## Si: the Si(001) surface with 6 O added, structure 3bacde
DFT-r2SCAN results
E − E<sub>initial</sub>: -8.34 eV

## HfO2: polar orthorhombic HfO2 with 1 O, 1 Zr and 1 H added, and 1 Hf removed, in charge state −2, structure 6d1573
DFT-r2SCAN results
E − E<sub>initial</sub>: -0.01 eV